Relaxed structures from a DFT study of Ge on As's site at the As core of the 30° Shockley partial in GaAs (F-43m)

They can include metastable forms and reference structures, such as a clean host or a free molecule. Learned potentials proposed many of the starting structures, and made any amorphous part.

The defect in the dipole's cell (As287Ga288Ge, charge +1), relaxed in r2SCAN:
576
Lattice="21.4436 -19.6645 0.9696 20.3312 19.6645 -0.8532 0 0 16.0337" pbc="T T T"
As 12.493 9.409 -0.361
Ga 28.723 10.23 -0.288
As 17.193 6.133 -0.185
As 24.149 6.123 -0.153
Ga 19.511 6.94 -0.153
Ga 26.457 6.938 -0.205
As 19.486 9.396 -0.167
As 26.425 9.389 -0.212
Ga 14.826 10.214 -0.235
Ga 21.802 10.207 -0.162
As 14.854 12.677 -0.207
Ga 24.115 13.482 -0.156
As 21.911 2.852 -0.07
Ga 17.254 3.679 -0.118
Ga 24.217 3.67 -0.096
As 21.804 12.664 -0.128
Ga 17.184 13.486 -0.137
As 24.144 15.936 -0.08
Ga 22.025 0.398 0.048
As 17.252 15.945 -0.048
Ga 19.582 16.777 -0.026
As 12.963 -0.445 0.144
Ga 15.203 0.408 0.05
Ga 26.863 -2.859 0.241
Ga 12.966 -2.905 0.288
As 29.296 -6.936 0.404
As 31.643 -3.587 0.397
Ga 10.734 -6.295 0.463
Ga 31.624 -6.07 0.497
As 10.745 -3.897 0.479
As 8.393 -7.004 0.594
Ga 6.11 -2.883 0.723
Ga 33.998 -2.811 0.861
As 6.153 -0.415 0.864
Ga 3.917 0.437 0.959
As 41.223 -0.423 1.1
Ga 38.934 0.412 1.166
As 4.224 2.883 1.205
As 34.164 -0.37 1.289
Ga 6.59 3.682 1.274
As 6.64 6.144 1.371
Ga 34.491 3.746 1.509
As 34.53 6.188 1.542
Ga 8.985 6.93 1.558
Ga 11.328 10.253 1.618
As 11.438 2.818 1.683
As 32.193 2.991 1.68
As 13.692 6.141 1.721
Ga 29.909 6.998 1.674
As 29.891 9.436 1.693
Ge 9.583 -0.615 1.807
Ga 13.739 3.683 1.797
As 27.622 6.135 1.791
Ga 16.016 6.95 1.804
As 16.001 9.407 1.783
As 22.956 9.387 1.839
Ga 18.324 10.215 1.834
Ga 25.265 10.198 1.801
As 25.256 12.647 1.83
As 18.429 2.856 1.911
As 25.382 2.856 1.912
Ga 20.74 3.668 1.921
Ga 27.681 3.679 1.853
As 20.675 6.123 1.86
Ga 22.987 6.934 1.851
As 18.339 12.673 1.871
Ga 20.658 13.489 1.886
Ga 23.029 16.777 1.95
As 30.044 -0.41 1.957
Ga 25.521 0.402 2.012
As 20.712 15.946 1.973
As 16.275 -0.414 2.113
As 23.22 -0.419 2.05
Ga 11.723 0.387 2.078
Ga 18.571 0.405 2.071
As 18.732 -16.789 2.213
Ga 21.045 -15.958 2.175
As 21.043 -3.684 2.193
Ga 16.4 -2.868 2.219
Ga 23.357 -2.872 2.195
As 21.111 -13.502 2.257
Ga 16.501 -12.669 2.316
Ga 23.433 -12.684 2.265
As 16.505 -10.219 2.339
As 23.454 -10.226 2.294
Ga 18.814 -9.405 2.295
Ga 25.779 -9.414 2.337
As 18.791 -6.951 2.277
As 25.77 -6.955 2.31
Ga 21.103 -6.139 2.261
As 14.107 -3.699 2.305
As 28.053 -3.679 2.288
Ga 30.374 -2.823 2.324
Ga 14.152 -6.152 2.353
Ga 28.096 -6.136 2.381
Ga 9.547 -2.957 2.41
Ga 32.17 0.652 2.386
As 30.45 -10.256 2.485
Ga 11.878 -9.438 2.468
As 11.86 -7 2.492
As 32.793 -6.934 2.536
Ga 7.226 -6.201 2.612
As 7.253 -3.77 2.667
Ga 35.133 -6.152 2.756
As 35.19 -3.692 2.845
Ga 7.565 0.402 2.757
Ga 37.544 -2.892 2.933
As 2.835 -0.421 2.97
Ga 0.553 0.42 3.037
As 37.79 -0.437 3.152
Ga 35.505 0.365 3.256
As 7.78 2.835 3.277
As 35.619 2.854 3.466
Ga 10.155 3.587 3.595
As 10.164 6.076 3.595
Ga 33.382 6.988 3.565
As 12.493 9.408 3.65
Ga 31.087 3.846 3.694
As 31.052 6.26 3.682
Ga 12.49 6.932 3.698
Ga 28.737 10.225 3.719
As 14.924 2.853 3.844
As 28.843 2.86 3.845
As 17.187 6.126 3.825
Ga 26.464 6.948 3.8
As 19.487 9.395 3.841
As 26.431 9.399 3.795
Ga 14.823 10.22 3.775
Ga 21.803 10.21 3.846
As 14.845 12.684 3.805
Ga 24.129 13.49 3.85
As 21.915 2.853 3.935
Ga 17.247 3.669 3.896
Ga 24.219 3.67 3.911
As 24.157 6.125 3.853
Ga 19.507 6.937 3.857
As 21.814 12.669 3.88
Ga 17.176 13.487 3.877
As 24.183 15.95 3.925
Ga 22.06 0.401 4.045
Ga 28.916 0.379 3.982
As 17.234 15.946 3.973
Ga 19.562 16.775 3.988
As 19.766 -0.417 4.066
As 26.629 -0.422 4.06
Ga 15.06 0.406 4.095
As 22.187 -16.782 4.176
Ga 17.579 -15.963 4.232
Ga 24.519 -15.954 4.183
As 17.576 -3.689 4.218
As 24.533 -3.69 4.223
Ga 19.877 -2.87 4.188
As 12.748 -0.43 4.191
As 17.644 -13.505 4.305
As 24.589 -13.497 4.273
Ga 19.954 -12.683 4.268
Ga 26.923 -12.684 4.334
As 19.969 -10.226 4.297
Ga 22.287 -9.411 4.294
As 15.327 -6.963 4.341
As 22.269 -6.955 4.275
Ga 17.631 -6.142 4.283
Ga 24.59 -6.145 4.299
Ga 12.929 -2.878 4.301
Ga 26.851 -2.868 4.257
As 13.051 -10.242 4.44
As 26.953 -10.221 4.355
Ga 15.351 -9.411 4.355
As 29.3 -6.932 4.411
As 31.66 -3.584 4.402
Ga 29.288 -9.406 4.463
Ga 10.675 -6.143 4.489
Ga 31.63 -6.068 4.503
As 10.631 -3.679 4.487
As 8.384 -6.994 4.599
Ga 6.175 -2.894 4.705
As 6.403 -0.426 4.801
Ga 34.039 -2.848 4.855
Ga 4.091 0.418 4.941
Ga 32.254 0.647 4.869
As 41.153 -0.424 5.129
Ga 38.865 0.415 5.209
As 4.25 2.877 5.205
As 34.379 -0.435 5.284
Ga 6.599 3.692 5.263
As 6.646 6.151 5.375
Ga 34.512 3.751 5.487
As 32.229 2.972 5.644
As 34.538 6.19 5.55
Ga 8.989 6.933 5.559
Ga 11.328 10.256 5.626
As 11.379 2.784 5.706
As 13.673 6.112 5.733
Ga 29.905 7.004 5.713
As 29.89 9.44 5.714
Ga 13.715 3.646 5.811
Ga 27.672 3.683 5.832
As 27.617 6.138 5.8
Ga 16.003 6.933 5.812
As 15.994 9.394 5.789
As 22.958 9.389 5.846
Ga 18.32 10.206 5.841
Ga 25.268 10.199 5.81
As 25.257 12.65 5.843
As 18.437 2.857 5.917
As 25.376 2.855 5.922
Ga 20.746 3.67 5.928
As 20.679 6.124 5.867
Ga 22.991 6.935 5.857
As 18.34 12.665 5.875
Ga 20.659 13.486 5.89
Ga 23.034 16.782 5.943
As 30.243 -0.354 5.952
Ga 18.597 0.406 6.047
As 20.717 15.944 5.971
As 16.31 -0.422 6.066
As 23.193 -0.422 6.078
Ga 25.484 0.401 6.05
As 18.718 -16.787 6.226
Ga 21.035 -15.955 6.187
As 21.041 -3.686 6.207
Ga 16.409 -2.874 6.213
Ga 23.353 -2.874 6.208
As 21.107 -13.499 6.267
Ga 16.507 -12.666 6.323
Ga 23.428 -12.677 6.275
As 23.455 -10.22 6.302
Ga 18.816 -9.405 6.306
Ga 25.782 -9.406 6.347
As 18.79 -6.952 6.291
As 25.778 -6.946 6.318
Ga 14.161 -6.161 6.348
Ga 21.102 -6.14 6.274
As 14.117 -3.71 6.282
As 28.077 -3.659 6.292
Ga 30.403 -2.787 6.323
Ga 11.634 0.38 6.258
As 16.507 -10.217 6.352
Ga 11.88 -9.448 6.446
As 11.867 -7.011 6.438
Ga 28.107 -6.122 6.388
As 30.452 -10.255 6.493
As 32.789 -6.932 6.548
Ga 7.229 -6.208 6.626
Ga 9.532 -3.014 6.609
As 7.226 -3.768 6.706
Ga 35.128 -6.15 6.776
As 35.175 -3.689 6.881
As 2.866 -0.415 6.914
Ga 7.346 0.429 6.929
Ga 37.524 -2.88 6.954
Ga 0.58 0.423 6.997
As 9.517 -0.618 7.241
As 37.705 -0.419 7.207
Ga 35.408 0.441 7.344
As 7.756 2.852 7.288
As 35.601 2.898 7.487
Ga 10.148 3.599 7.628
As 10.153 6.081 7.606
Ga 33.375 6.991 7.573
Ga 31.088 3.728 7.681
As 31.072 6.179 7.682
Ga 12.485 6.931 7.708
As 12.492 9.406 7.657
Ga 28.724 10.227 7.729
As 28.815 2.884 7.844
As 17.192 6.132 7.832
Ga 26.457 6.938 7.812
As 19.486 9.395 7.85
As 26.426 9.39 7.805
Ga 14.825 10.212 7.782
As 14.853 12.675 7.811
Ga 29.002 0.439 7.916
As 14.943 2.85 7.85
As 21.912 2.852 7.947
Ga 17.255 3.678 7.899
Ga 24.218 3.67 7.921
As 24.15 6.123 7.864
Ga 19.511 6.94 7.864
Ga 21.802 10.207 7.855
As 21.804 12.664 7.889
Ga 17.183 13.485 7.88
Ga 24.115 13.479 7.86
As 24.139 15.935 7.936
As 26.701 -0.41 8.036
As 17.251 15.944 7.969
Ga 19.58 16.777 7.992
As 19.728 -0.416 8.087
Ga 15.211 0.41 8.071
Ga 22.028 0.398 8.066
As 22.193 -16.782 8.176
Ga 17.579 -15.958 8.248
Ga 24.525 -15.954 8.181
As 17.562 -3.686 8.231
As 24.543 -3.683 8.229
Ga 19.867 -2.869 8.198
As 12.965 -0.458 8.158
As 17.643 -13.501 8.316
As 24.591 -13.498 8.274
Ga 19.954 -12.682 8.279
Ga 26.925 -12.689 8.341
As 19.973 -10.225 8.306
Ga 22.29 -9.409 8.304
As 22.275 -6.953 8.283
Ga 17.621 -6.14 8.294
Ga 24.596 -6.14 8.306
Ga 12.987 -2.919 8.303
Ga 26.863 -2.859 8.258
As 26.953 -10.225 8.364
Ga 15.34 -9.412 8.364
As 15.315 -6.96 8.354
As 29.295 -6.935 8.422
As 31.643 -3.587 8.414
As 13.032 -10.226 8.45
Ga 29.287 -9.41 8.471
Ga 10.733 -6.305 8.485
Ga 31.624 -6.069 8.514
As 10.756 -3.896 8.488
As 8.392 -7.005 8.608
Ga 6.105 -2.899 8.729
Ga 33.998 -2.811 8.878
As 6.143 -0.425 8.868
Ga 3.904 0.442 8.981
As 41.219 -0.423 9.118
Ga 38.931 0.413 9.183
As 4.222 2.885 9.222
As 34.164 -0.37 9.306
Ga 6.588 3.684 9.286
As 6.638 6.144 9.39
Ga 34.491 3.745 9.526
As 34.531 6.185 9.559
Ga 8.984 6.928 9.576
Ga 11.327 10.252 9.635
As 11.424 2.807 9.7
As 32.192 2.991 9.697
As 13.686 6.129 9.738
Ga 29.91 6.998 9.691
As 29.892 9.436 9.711
As 9.58 -0.624 9.773
Ga 13.739 3.67 9.815
As 27.622 6.135 9.808
Ga 16.012 6.942 9.822
As 15.998 9.401 9.8
Ga 25.27 10.204 9.818
As 25.263 12.655 9.847
As 18.43 2.856 9.928
As 25.383 2.856 9.929
Ga 20.742 3.67 9.938
Ga 27.681 3.679 9.87
As 20.677 6.124 9.877
Ga 22.989 6.936 9.868
As 22.96 9.391 9.856
Ga 18.322 10.211 9.851
As 18.338 12.67 9.888
Ga 20.657 13.486 9.904
As 30.044 -0.41 9.974
Ga 25.523 0.402 10.029
As 20.71 15.944 9.989
Ga 23.027 16.775 9.968
As 16.276 -0.416 10.132
As 23.222 -0.419 10.068
Ga 11.764 0.392 10.093
Ga 18.573 0.406 10.088
As 18.731 -16.788 10.23
Ga 21.043 -15.956 10.193
As 21.045 -3.685 10.211
Ga 16.407 -2.87 10.235
Ga 23.358 -2.872 10.213
As 21.11 -13.501 10.274
Ga 16.502 -12.67 10.334
Ga 23.431 -12.683 10.283
As 23.453 -10.226 10.312
Ga 18.815 -9.406 10.312
As 18.793 -6.953 10.295
As 25.77 -6.955 10.328
Ga 21.105 -6.139 10.279
As 14.116 -3.705 10.324
As 28.053 -3.679 10.305
Ga 30.374 -2.823 10.341
As 16.506 -10.22 10.357
Ga 25.778 -9.412 10.356
Ga 14.157 -6.158 10.37
Ga 28.095 -6.136 10.399
Ga 9.561 -3.012 10.423
Ga 32.17 0.652 10.403
As 30.449 -10.258 10.503
Ga 11.879 -9.441 10.484
As 11.863 -7.001 10.51
As 32.792 -6.935 10.553
Ga 7.236 -6.197 10.629
As 7.251 -3.754 10.682
Ga 35.132 -6.153 10.773
Ga 7.492 0.411 10.762
As 35.189 -3.693 10.862
Ga 37.543 -2.892 10.95
As 2.828 -0.423 10.988
Ga 0.547 0.422 11.053
As 37.788 -0.438 11.169
Ga 35.504 0.365 11.274
As 7.798 2.826 11.281
As 35.618 2.853 11.484
Ga 10.175 3.583 11.633
As 10.162 6.071 11.612
Ga 33.382 6.987 11.582
Ga 31.087 3.846 11.711
As 31.052 6.26 11.699
Ga 12.49 6.928 11.717
As 12.492 9.405 11.666
Ga 28.737 10.229 11.735
As 17.186 6.125 11.842
Ga 26.464 6.95 11.817
As 26.432 9.401 11.812
Ga 14.823 10.217 11.792
As 14.844 12.682 11.822
As 14.924 2.853 11.863
As 28.843 2.86 11.862
Ga 17.248 3.669 11.912
Ga 24.219 3.671 11.927
As 24.158 6.126 11.87
Ga 19.507 6.937 11.874
As 19.487 9.395 11.858
Ga 21.804 10.21 11.863
As 21.816 12.669 11.896
Ga 17.175 13.486 11.893
Ga 24.131 13.489 11.869
As 24.183 15.948 11.941
Ga 28.916 0.379 11.999
As 21.916 2.854 11.952
As 17.234 15.945 11.989
Ga 19.561 16.774 12.005
As 19.768 -0.417 12.082
As 26.63 -0.422 12.077
Ga 15.05 0.406 12.105
Ga 22.061 0.402 12.061
As 22.186 -16.782 12.193
Ga 17.578 -15.963 12.249
Ga 24.519 -15.953 12.203
As 17.577 -3.69 12.237
As 24.533 -3.69 12.241
Ga 19.878 -2.87 12.205
As 12.729 -0.433 12.216
As 17.643 -13.505 12.323
As 24.588 -13.497 12.29
Ga 19.954 -12.683 12.286
As 19.969 -10.226 12.315
Ga 22.286 -9.411 12.312
As 22.269 -6.955 12.293
Ga 17.632 -6.142 12.299
Ga 24.59 -6.144 12.317
Ga 12.936 -2.883 12.315
Ga 26.852 -2.867 12.274
Ga 26.923 -12.687 12.355
As 26.953 -10.223 12.373
Ga 15.352 -9.411 12.372
As 15.329 -6.963 12.36
As 29.299 -6.933 12.428
As 31.66 -3.584 12.419
As 13.053 -10.244 12.456
Ga 29.287 -9.408 12.48
Ga 10.674 -6.138 12.501
Ga 31.629 -6.068 12.52
As 10.635 -3.665 12.515
As 8.385 -6.99 12.619
Ga 6.174 -2.898 12.737
As 6.404 -0.435 12.828
Ga 34.038 -2.848 12.872
Ga 32.254 0.648 12.887
Ga 4.089 0.416 12.95
As 41.151 -0.425 13.146
Ga 38.864 0.415 13.226
As 4.252 2.873 13.222
As 34.378 -0.435 13.302
Ga 6.607 3.671 13.29
As 6.65 6.136 13.387
Ga 34.512 3.751 13.504
As 34.538 6.191 13.567
Ga 8.99 6.929 13.579
Ga 11.327 10.255 13.643
As 11.385 2.781 13.732
As 32.229 2.973 13.661
Ga 29.904 7.006 13.729
As 29.89 9.442 13.731
Ga 13.716 3.646 13.834
Ga 27.672 3.684 13.848
As 13.675 6.112 13.751
As 27.617 6.139 13.816
Ga 16.004 6.934 13.83
As 15.995 9.395 13.806
Ga 25.269 10.201 13.828
As 18.436 2.857 13.934
As 25.376 2.856 13.939
Ga 20.746 3.67 13.945
As 20.68 6.124 13.883
Ga 22.991 6.936 13.873
As 22.959 9.389 13.863
Ga 18.32 10.206 13.858
As 18.34 12.665 13.891
As 25.259 12.651 13.862
Ga 20.66 13.486 13.907
As 30.243 -0.354 13.969
As 20.718 15.944 13.987
Ga 23.036 16.781 13.962
As 16.304 -0.42 14.077
As 23.193 -0.422 14.095
Ga 18.592 0.406 14.058
Ga 25.483 0.401 14.067
As 18.717 -16.787 14.242
Ga 21.034 -15.955 14.205
As 21.04 -3.686 14.225
Ga 16.404 -2.873 14.228
Ga 23.352 -2.873 14.225
As 21.106 -13.499 14.284
Ga 16.507 -12.666 14.34
Ga 23.428 -12.677 14.293
As 23.455 -10.22 14.32
Ga 18.815 -9.404 14.324
As 18.789 -6.951 14.309
As 25.778 -6.947 14.335
Ga 21.101 -6.14 14.291
As 14.112 -3.705 14.305
As 28.077 -3.659 14.309
Ga 30.403 -2.787 14.34
Ga 11.595 0.369 14.287
As 16.507 -10.216 14.37
Ga 25.782 -9.407 14.365
As 11.866 -7.007 14.45
Ga 14.159 -6.157 14.363
Ga 28.107 -6.122 14.405
As 30.451 -10.258 14.509
Ga 11.879 -9.445 14.458
As 32.789 -6.933 14.564
Ga 7.231 -6.2 14.65
Ga 9.531 -2.977 14.64
As 7.232 -3.763 14.732
Ga 35.128 -6.15 14.792
As 35.175 -3.69 14.898
As 2.869 -0.417 14.927
Ga 37.524 -2.88 14.971
Ga 0.582 0.422 15.011
Ga 7.377 0.414 14.953
As 37.705 -0.419 15.225
As 9.529 -0.611 15.282
As 7.765 2.844 15.313
Ga 35.408 0.441 15.362
As 35.601 2.899 15.504
As 10.155 6.083 15.623
Ga 33.374 6.994 15.589
Ga 10.156 3.6 15.656
Ga 31.088 3.729 15.697
As 31.071 6.18 15.698
Ga 12.486 6.934 15.726
Ga 29.001 0.439 15.933
As 14.944 2.852 15.87
As 28.815 2.884 15.86
As 19.723 -0.415 16.1
As 26.7 -0.409 16.053
As 22.195 -16.783 16.191
Ga 24.527 -15.957 16.201
As 17.558 -3.683 16.247
As 24.543 -3.683 16.246
Ga 19.863 -2.868 16.214
Ga 17.579 -15.958 16.265
As 17.642 -13.501 16.333
As 24.593 -13.5 16.29
Ga 19.954 -12.682 16.296
As 19.973 -10.225 16.323
Ga 22.29 -9.409 16.321
As 22.275 -6.952 16.3
Ga 17.618 -6.138 16.31
Ga 24.596 -6.14 16.323
Ga 26.929 -12.695 16.355
As 26.954 -10.229 16.378
Ga 15.339 -9.409 16.381
As 15.311 -6.957 16.371
As 13.03 -10.222 16.466
Ga 29.287 -9.411 16.487
